* post-reaction complex of the ligand exchange BCl2CH2CH3 + Zn(C2H5)2 → BCl(CH2CH3)2 + Zn(C2H5)Cl in the gas phase, multiplicity = 1: ωB97X-D3(BJ) r(B–Cl) of the scissile bond 2.01 angstrom, MBO of the B–Cl bond that breaks in the reaction 0.68, r(Zn–C) of the scissile bond 3.42 angstrom, MBO of the Zn–C bond that breaks in the reaction 0.00, B-C internuclear distance for the bond formed in going from reactants to products 1.59 angstrom, B-C MBO (bond formed on reaction) 1.16